Calculated properties

RPBE//rev-vdW-DF2 gives Al(CH3)2Cl adsorbed on Al-terminated RuAl(100) precovered with 1.9 chd per nm² (1.61 nm² cell, chd: 1,3-cyclohexadiene) (remark: the same calculation in rev-vdW-DF2 missed its lab check on clean surfaces; the clean surface's cell may differ in width) a change in adsorption energy from the clean surface (positive if weaker) of 0.40 eV.
RPBE on r²SCAN geometries gives Ge interstitial in a-Ta$_{50}$C$_{25}$N$_{25}$ (relaxed from the largest voids, site-averaged) (remark: the same calculation in r2SCAN missed its lab check; a learned potential made the glass; some hops end in hardly any well; the glass settled further at some sites; single hops understate the barrier to diffusion) a barrier of the easiest single hop of 2.02 eV and a solution energy at the easiest hop's saddle (against bulk Ge) of 3.03 eV.
hybrid DFT (HSE06) predicts that an H-occupied O vacancy in amorphous In-Ge oxide with In:Ge = 5:1 (site-averaged value) (remark: a learned potential made the glass; not checked against measurements) has a reaction energy per H of filling the vacancy from H2 gas (negative if favourable) (charge 0 when empty and +1 when filled, Fermi level at the conduction band minimum) of -0.48 eV and a reaction energy per H of filling the vacancy from H2 gas (negative if favourable) (charge +2 when empty and +1 when filled, Fermi level at the conduction band minimum) of -0.12 eV.
ωB97X-D3(BJ) predicts that gaseous SbCl3(thf)⁺ (doublet, cation of: trichloro(tetrahydrofuran)antimony) has a Hirshfeld charge on the Sb atom of 0.65 e, a least positive Hirshfeld charge on one Cl atom of -0.04 e, a most positive Hirshfeld charge on one Cl atom of -0.02 e, a Hirshfeld charge on the tetrahydrofuran ligand of 0.42 e, a Hirshfeld spin population on the Sb atom of 0.40 and a lowest Hirshfeld spin population on one Cl atom of 0.07.
optB86b-vdW on r²SCAN geometries predicts that Na migration by the interstitial mechanism in IrO2 in P42/mnm (remark: not checked against measurements) has a migration barrier (along [001]) of 0.23 eV, a upper bound on the migration barrier (in all three dimensions) of 3.11 eV and a solution energy at the highest saddle (against bulk Na) of 1.49 eV.
r²SCAN+rVV10 with HSE06 band edges predicts that palladium replacing bismuth in alpha-Bi$_2$Te$_3$ (remark: a further charge may be stable; this method missed its lab check) has a highest stable charge of 1 e.
PBEsol ΔSCF on r²SCAN+rVV10 geometries predicts that a C atom (in C12H29N3Ta; bonded to N and 3 C) of the adsorbed product of the step O-H* + Ta(NtBu)(NEt2)3 → O-Ta(NtBu)(NEt2)2* + HNEt2 on OH-terminated m-HfO$_2$($\bar{1}$11) (terminal OH: 2.3 nm⁻², bridging OH: 2.3 nm⁻²) (0.76 nm⁻² coverage) (remark: its lab check passed, but had no case like this; the product may have lower forms) has a core-level C 1s binding energy (from the vacuum level of the adsorbate-free surface, calibrated to one measured line) of 290.73 eV.
optB88-vdW//rev-vdW-DF2 predicts that AlH(CH3) adsorbed on Al/Ni-terminated NiAl(110) precovered with 3.7 (Cp) per nm² (1.64 nm² cell) (remark: the same calculation in rev-vdW-DF2 missed its lab check on clean surfaces; the clean surface's cell may differ in width) has a change in adsorption energy from the clean surface (positive if weaker) of 0.45 eV.
DFT (r2SCAN) gives a pair made of boron replacing silicon and hafnium replacing silicon in β-Si$_3$N$_4$ in P6$_3$/m (lowest formation energy configuration for each q) (remark: the supercell may bias an open shell's anisotropy; not checked against measurements) a lowest principal value of the elastic dipole (positive if it expands the crystal) (charge 0) of 1.1 eV, a middle principal value of the elastic dipole (positive if it expands the crystal) (charge 0) of 5.3 eV and a highest principal value of the elastic dipole (positive if it expands the crystal) (charge 0) of 14.3 eV.
binary-encounter-Bethe (BEB) theory on G0W0 levels//ωB97X-D3(BJ) predicts that gaseous SiH2(NEt2)2 (name: bis(diethylamino)silane (BDEAS)) (remark: not checked against measurements) has a total electron-impact ionization cross section at 70 eV of 32.8 Å², a total electron-impact ionization cross section at 100 eV of 31.7 Å², a total electron-impact ionization cross section at 200 eV of 24.9 Å², a total electron-impact ionization cross section at 500 eV of 14.4 Å² and a total electron-impact ionization cross section at 1000 eV of 8.70 Å².
optB88-vdW//rev-vdW-DF2 gives SiCl$_3$ on Ni-terminated δ-Ni$_2$Si(100) (b < a < c setting) with 1.9 PF$_3$ nm⁻² preadsorbed (surface cell area 1.05 nm²) (remark: the same calculation in rev-vdW-DF2 missed its lab check on clean surfaces) a formation energy (against HCl(g), SiH4(g) and H2(g)) of -4.13 eV and a change in adsorption energy from the clean surface (positive if weaker) of -0.10 eV.
HISS gives interstitial O near a-SiO$_2$ on a-InGaZnO$_4$, model 2 (within the a-InGaZnO$_4$ film, 4.0 Å away from interface no. 2, (2 In, 1 Zn)-coordinated at net charge +1, (2 In, 1 Zn)-coordinated at net charge -2) (remark: one site in one model; the defect moves or rebonds away from this site; not converged with the cell's size; the same calculation in HSE06 missed its lab check) a transition level above valence band of amorphous InGaZnO4 (0/-2) of 2.37 eV.
hybrid DFT (HSE06) predicts that a Si vacancy close to the interface of a Si$_{0.5}$Ge$_{0.5}$ epilayer pseudomorphically strained to Si(001) (Si side of interface 1, 7.5 Å in, site bound to 4 Si) (remark: one site in one model; this method missed its lab check) has a transition level above valence band of Si (-1/-2) of 0.87 eV and a transition level below conduction band of Si (-1/-2) of 0.26 eV.
ωB97M-V//r²SCAN+rVV10 gives HfCp(NMe2)3 adsorbed on Ge(100)-(2×1), with one OH and one H on each dimer, and every OH on the same side of the row (coverage 0.78 per nm², intact) (remark: not checked against measurements; partly dissociated, with a bond stretched by over 18%; at best metastable, as a reacted form is lower in r2SCAN+rVV10) an adsorption energy (negative if bound) of -1.15 eV.
detailed balance with unit sticking on r²SCAN+rVV10//rev-vdW-DF2 predicts that cyclo[CH(SiCl$_3$)CHCHCHCH] on Si/Ti-terminated (131)-oriented TiSi$_2$ (C54 structure type, axes chosen so that a < b < c) (remark: the same calculation in rev-vdW-DF2 missed its lab check on binding energies; some starts fell apart, so it may be short-lived) has a log10 of the desorption rate constant in s⁻¹ (200 °C) of -1.2, a log10 of the desorption rate constant in s⁻¹ (300 °C) of 2.2 and a log10 of the desorption rate constant in s⁻¹ (400 °C) of 4.6.
LAK with a full core hole on r²SCAN geometries predicts that a hydroxyl's O at interstitial H (charge +1) in a-In–Ga–Zn–O with cation ratio In:Ga:Zn = 2:1:3 (remark: such values missed their lab check; a learned potential made the glass; some sites include a lasting rearrangement of the glass) has an onset of the O K-edge absorption (where the cross-section reaches 0.25 Mb, with 1 eV broadening, calibrated to ZnO's measured peak, mean over the 5 sites where it's bonded to 1 In, 1 Ga and 1 Zn) of 533.53 eV, an onset of the O K-edge absorption (where the cross-section reaches 0.25 Mb, with 1 eV broadening, calibrated to ZnO's measured peak, mean over the 5 sites where it's bonded to 1 In and 2 Zn) of 533.43 eV, an onset of the O K-edge absorption (where the cross-section reaches 0.25 Mb, with 1 eV broadening, calibrated to ZnO's measured peak, mean over the 5 sites where it's bonded to 3 Zn) of 533.78 eV, a centroid of the O K-edge absorption (over 528 to 548 eV, with 1 eV broadening, calibrated to ZnO's measured peak, mean over 29 sites) of 539.36 eV, a centroid of the O K-edge absorption (over 528 to 548 eV, with 1 eV broadening, calibrated to ZnO's measured peak, lowest of 29 sites) of 538.82 eV and a centroid of the O K-edge absorption (over 528 to 548 eV, with 1 eV broadening, calibrated to ZnO's measured peak, highest of 29 sites) of 539.86 eV.